AgTi4 (I4/mmm) / r2SCAN+SOC / density of electronic states g(E) within roughly 0.2 eV on either side of the Fermi level 1.215 states/eV per atom
CoPtNi2 (P4/mmm) / r2SCAN meta-GGA / density of electronic states g(E) within roughly 0.2 eV on either side of the Fermi level 0.899 states/eV per atom / ⟨vF⟩ 3.366 10⁵ m/s / spin polarisation near the Fermi level -68.78 % / largest local magnetic moment (spin contribution) 2.100 μB
Li2SnGeAs2 (P1) / TASK / density of electronic states g(E) within roughly 0.2 eV on either side of the Fermi level 0.195 states/eV per atom
RuIrW2 (P4/mmm) / r2SCAN+SOC / density of electronic states g(E) within roughly 0.2 eV on either side of the Fermi level 0.717 states/eV per atom / ⟨vF⟩ 5.632 10⁵ m/s